Computed values

Calculations on trigonal lithium tin phosphide (Li₂SnP₂) [P3̄m1] with PBEsol yield a cell volume per atom of 18 Å3/atom.